Computed values

DD-PBE0 on HSE06 geometries run on monoclinic HfO2 (P21/c), La on Hf's site next to Si on Hf's site, charge 0, spin 1/2, about C1 symmetry, nucleus: Hf with 7 O at 2.01 to 2.27 Å, 2.14 Å from the atom with the most spin (remark: a lower, rearranged state exists) finished: Voronoi spin population of the atom = -0.014 electrons
PBEsol on HSE06 geometries run on 4H-SiC, defect pair of antisite silicon on the carbon sublattice and gallium on the silicon site (Si_C–Ga_Si), 4H polytype, charge 0, spin 1/2, on the hexagonal site of Si and the quasi-cubic site of C, about Cs symmetry, nucleus: Si with 3 Si at 2.15 to 2.16 Å and 1 Ga at 2.29 Å, part of the defect and with the most spin (remark: a mean over unlike nuclei or directions) finished: Voronoi spin population of the atom = 0.301 electrons
PBEsol on HSE06 geometries run on diamond cubic Si (Fd-3m), S on Si's site next to Te on Si's site, charge +1, spin 1/2, about Cs symmetry, nucleus: Te with 3 Si at 2.56 to 2.57 Å, part of the defect, 4.04 Å from the atom with the most spin (remark: probably depends on the cell's size; sensitive to the k-mesh) finished: Voronoi spin population of the atom = 0.014 electrons